tetragonal HgAg₂SbTe₄ (I-42m) was studied in MACE-MPA-0 (machine-learned potential), where its elastic constant C44 equals 6.31 GPa, its Poisson's ratio (Hill average) equals 0.423, its longitudinal speed of sound in a polycrystal equals 2.628 km/s, its transverse speed of sound in a polycrystal equals 0.958 km/s and its elastic Debye temperature equals 97.90 K.